compound & symmetry & functional & result \\
\hline
Rh2IrIn4 & R-3m & DFT-r2SCAN & reflectivity (450 nm) 39 %; reflectivity (550 nm) 53 %; reflectivity (633 nm) 58 %; reflectivity (650 nm) 57 % \\
Sr2Ag5Ga2 & P4/mmm & DFT-r2SCAN & cell volume per atom 22.3 Å³/atom \\